We ran DD-RSH-CAM + a hydrogenic model with r2SCAN's band mass on Si at the Zn position in IGZO (R3m, rhombohedral) (remark: the host's gap may be too wide) and found that its (2+/+) defect level above the top of the valence band is 4.36 eV, its (2+/+) defect level below the bottom of the conduction band is 0.11 eV, its (+/0) defect level above the top of the valence band is 4.44 eV and its (+/0) defect level below the bottom of the conduction band is 0.03 eV.
We ran r2SCAN with HSE06 band edges on Ce at the Si position in zincblende GeSi (F4̄3m, cubic) (remark: less sure for a partly filled d or f shell; not converged with the cell's size; not checked against measurements) and found that its (+/-) defect level above the top of the valence band is 0.55 eV and its (+/-) defect level below the bottom of the conduction band is 0.54 eV.